According to HSE06, C12H12Br3N2Sb (P-1) has a calculated minimum direct band gap of 3.36 eV, a calculated band-gap energy (incl. SOC) of 3.32 eV and a calculated spin-orbit-corrected direct band-gap energy of 3.32 eV.

At the HSE06 level, hexagonal CrLiO4Tl (No. 173) shows a calculated minimum direct band gap of 3.85 eV, a calculated band-gap energy (incl. SOC) of 3.70 eV and a calculated spin-orbit-corrected direct band-gap energy of 3.83 eV.

At the r2SCAN+U level, trigonal Ba3Cr2NpO9 (No. 164) shows a calculated minimum direct band gap of 1.57 eV and a calculated band-gap energy (incl. SOC) of 1.32 eV.

At the HSE06 level, rhombohedral Ce3Se8Tl3Zr (No. 166) shows a calculated minimum direct band gap of 1.44 eV.

At the HSE06 level, U2NpN6 (C2/m) shows a calculated minimum direct band gap of 1.42 eV.

At the HSE06 level, trigonal CsMoNbO6 (No. 143) shows a calculated minimum direct band gap of 4.65 eV and a calculated band-gap energy (incl. SOC) of 4.46 eV.

According to HSE06, trigonal B2Be2CaFKO6 (No. 163) has a calculated minimum direct band gap of 7.26 eV and a calculated band-gap energy (incl. SOC) of 7.13 eV.

According to HSE06, monoclinic MnP2Rb2S6 (No. 14) has a calculated minimum direct band gap of 3.44 eV.

At the HSE06 level, monoclinic AlO5OsSr (No. 15) shows a calculated minimum direct band gap of 2.70 eV.

According to HSE06, monoclinic S6SbTl3Tm2 (No. 12) (remark: 4f levels left out) has a calculated minimum direct band gap of 1.74 eV, a calculated band-gap energy (incl. SOC) of 1.25 eV and a calculated spin-orbit-corrected direct band-gap energy of 1.63 eV.

At the HSE06 level, SrZnV(PO4)2 (P-1) shows a calculated minimum direct band gap of 3.35 eV.

According to r2SCAN+rVV10, monoclinic C6H8Cl4N4Pt (No. 15) has a calculated minimum direct band gap of 2.38 eV and a calculated band-gap energy (incl. SOC) of 2.41 eV.

According to HSE06, monoclinic S4SiTlY (No. 11) has a calculated minimum direct band gap of 3.42 eV, a calculated band-gap energy (incl. SOC) of 3.25 eV and a calculated spin-orbit-corrected direct band-gap energy of 3.26 eV.

At the r2SCAN+rVV10 level, trigonal RbSTl (No. 156) shows a calculated minimum direct band gap of 1.88 eV and a calculated band-gap energy (incl. SOC) of 1.75 eV.

At the r²SCAN level, hexagonal Ba5Cl2O9Ru2 (No. 194) shows a calculated minimum direct band gap of 1.55 eV.

At the HSE06 level, 2H-NbS2 shows a calculated minimum direct band gap of 0.63 eV.

At the HSE06 level, tetragonal BaCdLa2O5 (No. 140) shows a calculated minimum direct band gap of 4.31 eV and a calculated band-gap energy (incl. SOC) of 4.25 eV.

At the HSE06 level, monoclinic NbO4Zr (No. 14) shows a calculated minimum direct band gap of 1.41 eV.

At the r2SCAN+U level, rhombohedral CoO8S2Sr (No. 148) shows a calculated minimum direct band gap of 3.87 eV.

At the r2SCAN+rVV10 level, monoclinic Ca2LaNaSe4 (No. 10) shows a calculated minimum direct band gap of 1.73 eV.

According to HSE06, cubic FO4STl3 (No. 215) has a calculated minimum direct band gap of 4.27 eV, a calculated band-gap energy (incl. SOC) of 3.27 eV and a calculated spin-orbit-corrected direct band-gap energy of 4.06 eV.

According to HSE06, Mg2Nb2VO8 (C2/c) has a calculated minimum direct band gap of 2.00 eV.

At the HSE06 level, K4GeO4 (P21/c) shows a calculated minimum direct band gap of 4.56 eV and a calculated band-gap energy (incl. SOC) of 4.53 eV.

At the HSE06 level, monoclinic K2N6Re2Th (No. 12) shows a calculated minimum direct band gap of 2.59 eV, a calculated band-gap energy (incl. SOC) of 2.23 eV and a calculated spin-orbit-corrected direct band-gap energy of 2.51 eV.

At the r²SCAN level, monoclinic Ac2F8Ra (No. 12) shows a calculated minimum direct band gap of 7.20 eV and a calculated band-gap energy (incl. SOC) of 7.08 eV.

According to HSE06, rhombohedral B2O6PbTi (No. 148) has a calculated minimum direct band gap of 4.06 eV, a calculated band-gap energy (incl. SOC) of 3.91 eV and a calculated spin-orbit-corrected direct band-gap energy of 4.04 eV.

At the HSE06 level, monoclinic Cl6IrK (No. 15) shows a calculated minimum direct band gap of 1.21 eV.

According to HSE06, monoclinic MoSeTe5V2 (No. 8) has a calculated minimum direct band gap of 0.37 eV.

According to HSE06, Na6Be8O11 (P-1) has a calculated minimum direct band gap of 5.39 eV and a calculated band-gap energy (incl. SOC) of 5.35 eV.

According to HSE06, monoclinic F2FeNaO6P2 (No. 14) has a calculated minimum direct band gap of 4.08 eV.

At the HSE06 level, RbSr2PuBr8 (P2/m) shows a calculated minimum direct band gap of 3.46 eV.

At the r2SCAN+rVV10 level, orthorhombic NiRb2Se4Ta (No. 70) shows a calculated minimum direct band gap of 0.69 eV and a calculated band-gap energy (incl. SOC) of 0.66 eV.